formula	symmetry	case	functional	remark	result
gas-phase reaction WBr5 → WBr4 + Br	-	-	a collision-limit estimate on ωB97M(2)//PBE0-D3(BJ) with Lindemann falloff	not checked against measurements; spin-orbit coupling is treated only roughly	log₁₀ k_ub (s⁻¹), upper bound at T = 300 °C and p(N₂) = 100 Pa -2.3
gas-phase dissociation GaMe(OtBu)⁻ → Ga(OtBu) + CH3⁻	-	-	ωB97M-V//ωB97X-D3(BJ)	not checked against measurements	fragmentation energy at 0 K 2.26 eV
wurtzite GaN	-	fluorine incorporated on the nitrogen sublattice adjacent to aluminum incorporated on the gallium sublattice, lowest-energy configuration for each charge state	HSE06	not checked against measurements	ΔE^f (q = 0, hydrostatic, ΔV/V_0 = -1.5%) 69 meV; ΔE^f (q = 0, hydrostatic, ΔV/V_0 = +1.5%) -75 meV; formation energy at +2% (001) biaxial strain relative to the unstrained crystal, q = 0 -24 meV; formation energy at -1% strain under [100] uniaxial stress relative to the unstrained crystal, charge state 0, energetically most favourable orientation -95 meV; formation energy at +1% strain under [100] uniaxial stress relative to the unstrained crystal, charge state 0, energetically most favourable orientation -41 meV
reaction CrOBr₂(g) + e⁻ → CrOBr⁻(g) + Br(g)	-	-	CCSD(T)//ωB97X-D3(BJ)	not checked against measurements; some of this molecule's thresholds have a large triples correction; spin-contaminated	minimum energy thermochemically required for the reaction at 0 K 1.23 eV
Aurivillius-phase SrBi2Ta2O9	Cmc21	Zn on Ta's site	r2SCAN	this charge state isn't settled	Zn–O nearest-neighbour bond length for charge -3 1.98 angstrom; Zn displacement from the ideal lattice site, charge state -3 0.11 angstrom
a-SiC:H (42 at.% H, Si₄₀C₄₄H₆₀)	-	one He atom, energetically preferred site in one glass model, centered 2.89 Å from the nearest atom of the unperturbed network, closest approach He–H at 2.89 Å	PBE0-D3(BJ) on r2SCAN+rVV10 geometries	not checked against measurements; the glass is a bond-switching model	solution energy E_sol (gas-phase reference, negative = bound) -0.05 eV
the gas-phase oxidative addition MoBr4 + H2 → MoH2Br4	-	-	ωB97X-D3(BJ)	-	product H-H distance (bond broken in the reaction) 1.55 angstrom; Mayer bond order of the broken H–H bond in the product 0.03; r_Mo–H (new bond, product geometry) 1.62 angstrom; Mayer bond order (MBO) of the newly formed Mo–H bond in the product 0.87; Hirshfeld charge on Mo in the product 0.53 e
stack of MoS2, MoS2 and WS2 (bottom to top) in AbA CaC BcB stacking	-	site order bottom to top, uppercase = anion, coherently strained layers	HSE06 on r2SCAN+rVV10 geometries	not checked against measurements	CBM weight on layer 2 from the bottom 100 %; CBM weight on layer 3 from the bottom 0.00 %
amorphous Al2O3 with 7.2 OH per nm²	-	reaction O-H* + Mo(NMe2)4 → O-Mo(NMe2)3* + HNMe2 (Mo(NMe2)4 = tetrakis(dimethylamido)molybdenum), 1.11 nm² cell	optB88-vdW//r2SCAN+rVV10	not checked against measurements; a structure isn't fully relaxed; one patch of a glass that a learned potential made; the slab has a lower form	reaction energy from the separated reactants to the adsorbed products -1.56 eV; E_des of the gaseous product 0.68 eV
a-In-Ga-O (cation ratio In:Ga = 1:2)	-	O atom (bonded to 2 In and 2 Ga; to 1 In and 2 Ga without the defect; 3.10 Å from the defect) at an O vacancy holding one H (charge +1; as H on metal; the missing O was bonded to 2 In and 1 Ga; nearest metals Ga at 1.9 Å, In at 2.2 Å, In at 2.4 Å, Ga at 3.0 Å and Ga at 3.4 Å)	LAK on r2SCAN geometries	such values missed their lab check; a learned potential made the glass	electric quadrupole coupling constant C_Q of the O-17 nucleus 4.01 MHz
cubic BAs	F-43m	interstitial H, neutral, 1 unpaired electron, 1e20 defects/cm³	HSE06 (partly with r2SCAN force constants) + T-matrix and Boltzmann transport	the same calculation in r2SCAN missed its lab check; leaves out scattering by the defect's spin or reorientation; from a small supercell, whose images affect the defect strongly; rough, as an atom is too loosely held to be harmonic	lattice thermal conductivity κ_L at 300 K for a boundary mean free path of 20 nm 20.3 W/m·K; lattice thermal conductivity κ_L at 300 K for a boundary mean free path of 100 nm 58.6 W/m·K; lattice thermal conductivity κ_L at 300 K for a boundary mean free path of 1000 nm 124 W/m·K
threefold-coordinated C atom on a top-layer Si site (three C neighbors, one dangling bond) near the polar 4H-SiC/SiO₂ interface in model 4	-	0.9 Å into the 4H-SiC from interface 1, the Si face, (0001), of 4H-SiC against SiO2, total charge 0, reaction: C-H + H2O → C-OH + H2	HISS	one path at one site in one model; the products have a lower arrangement; not checked against measurements	final-state energy minus the summed energies of the separate neutral passivated site and gas-phase H₂O molecule 3.21 eV
monoclinic HfO₂	-	rhodium incorporated on the hafnium sublattice, total magnetic moment 1 μB for q = -2 and 0 μB for q = -3, metastable configuration at q = -3	r2SCAN	this method missed its lab check	triple acceptor level (2-/3-) above E_v 3.79 eV; triple acceptor level (2-/3-) below E_c 0.79 eV
splitting of surface-bound WO(N(CH₃)₂) into surface-bound WO and N(CH₃)₂ fragments on the (110) face of tungsten	-	-	harmonic transition-state theory on RPBE//rev-vdW-DF2	-	log10(k_f/s⁻¹) at 200 °C 0.2; log10(k_f/s⁻¹) at 300 °C 2.5; log10(k_f/s⁻¹) at 400 °C 4.0; common logarithm of the rate constant of the back reaction in s⁻¹ per site, at 300 °C and unit coverages 9.6
gaseous BMeF2	-	name: difluoro(methyl)borane	B2GP-PLYP-D3(BJ)//ωB97X-D3(BJ)	-	vertical IP 13.15 eV
SiO2 on Si(001) (model 3)	-	Si dangling bond (backed by three Si, a model of the Pb1 centre) with added F near the interface, 1.1 Å into the Si from interface 1	HSE06	one site in one model; the site was built around H, so may be tight; a lower structure may be missing; not checked against measurements	passivation reaction energy referenced to molecular F₂ (E_F at Si mid-gap, negative = exothermic) -4.57 eV; reaction energy for passivation by HF with release of 1/2 H₂ (E_F at Si mid-gap, negative = exothermic) -1.66 eV
fluorinated wurtzite ZnO(10-10), with 11.9 F per nm²	-	Hf atom (in Cl3Hf; bonded to 3 Cl, and to 2 F and O of the surface) of reacted HfCl4 (split into Cl3Hf (on F, O and Zn) and Cl (on Zn)), coverage 0.75 per nm²	HSE06 ΔSCF on r2SCAN+rVV10 geometries	its lab check passed, but had no case like this; the surface is metastable, as it has a lower form; its calibration, in a metal, may not carry over; other products may be lower; less sure, as electrons probably drifted into a level that the hole pulls down; less sure for a transition metal in a compound	Hf 4f7/2 XPS binding energy referred to the vacuum level of the surface before adsorption and calibrated to a single measured peak 24.32 eV
iodine replacing one titanium atom 2.8 Å below the C54 TiSi₂(131) surface terminated by silicon and titanium	-	I relaxes to an off-site position, axes chosen so that a < b < c	BEEF-vdW on rescaled rev-vdW-DF2 geometries	the same calculation in rev-vdW-DF2 missed its lab check on pure metals; a host atom moved far off its site; metastable, as a structure with a displaced host atom lies over 1 eV lower	E_sub (I from HI(g) − ½H₂(g), Ti to Ti(s)) 6.15 eV
clean Cu(111)	-	reaction HfCp(NMe2)3 → Hf(C5H5)(NMe2)2* + NMe2* (HfCp(NMe2)3 = (cyclopentadienyl)tris(dimethylamido)hafnium) at a full inhibitor layer of butyl(dimethylamino)dimethylsilane (bound by SiMe2(nBu)(NMe2) → SiC8H20N* + ½ H2; 1.3 per nm²), surface cell area 1.48 nm², p = 10 Pa	transition-state theory on optB88-vdW//r2SCAN+rVV10	not checked against measurements; the inhibitors move aside, over an unknown barrier; with estimated vibrations	log10[k(250 °C)/s⁻¹] for the adsorbed precursor state reacting -7.3
non-crystalline In–Ga–Zn oxide with [In]:[Ga]:[Zn] = 4:2:3	-	O atom (bonded to 3 In and 1 Zn; 3.04 Å from the defect) at an O vacancy holding one H (charge -1; as H on metal; the missing O was bonded to 2 In and 1 Ga; nearest metals Ga at 1.7 Å, In at 2.1 Å, Zn at 2.7 Å, In at 3.4 Å and Zn at 3.5 Å)	HSE06 on r2SCAN geometries	such values missed their lab check; a learned potential made the glass; it may ionize in a larger cell; metals trap two of the electrons, and in HSE06 such forms are almost never as stable as charge +1; includes a lasting rearrangement of the glass; the sign means little, as η is near 1	electric quadrupole coupling constant C_Q of the O-17 nucleus 2.41 MHz
bixbyite Y₂O₃	-	potassium incorporated on the yttrium sublattice, 8a site, CN = 6 (O), d_avg = 2.28 Å	r2SCAN	-	Bader charge of the K atom in charge state -2 0.79 e
OH- and H-passivated Si(100)-(2×1) with one of each on every dimer and the OH groups lined up on a single side of the row	-	reaction O-H* + Ru(EtCp)2 → O-Ru(EtCp)* + EtCpH (Ru(EtCp)2 = bis(ethylcyclopentadienyl)ruthenium) at a full inhibitor layer of (dimethylamino)trimethylsilane (bound by SiMe3(NMe2) + H* → SiC3H9* + C2H7N; 3.4 per nm²), less one molecule per cell,, surface cell area 1.18 nm², p = 10 Pa	transition-state theory on r2SCAN+rVV10	not checked against measurements; a higher saddle may lie on the way; a spectator ligand has slipped on or left its metal; an unconfirmed saddle; the separated products may be too high; with estimated vibrations	common logarithm of the net per-site reaction rate in s⁻¹ at 150 °C, competition from other reactions ignored -39.1; common logarithm of the net per-site reaction rate in s⁻¹ at 250 °C, competition from other reactions ignored -32.3; common logarithm of the net per-site reaction rate in s⁻¹ at 350 °C, competition from other reactions ignored -27.6
CH₃NH₂ adsorbed on the NiSi (010) facet terminated by nickel and silicon (b axis shortest, c axis longest)	-	-	rev-vdW-DF2	this method missed its lab check	adsorption energy E_ads (negative = bound) -1.43 eV; E_f [CH₄(g)/NH₃(g)/H₂(g) reference] -0.39 eV
Ruddlesden–Popper (RP) compound Ca₂HfO₄	-	stress-free, space group Pbca, the ideal Ruddlesden-Popper cell's axes a ≤ b, single domain at 0 K and fixed strain	r2SCAN+rVV10 with PBEsol's Born charges and ε∞	not checked against measurements	b-axis relative permittivity between −1 and +1 MV/cm 19.2; induced polarization ΔP along b at E = 1 MV/cm 1.61 μC/cm²; W_st (1 MV/cm, E ∥ b) 0.80 J/cm³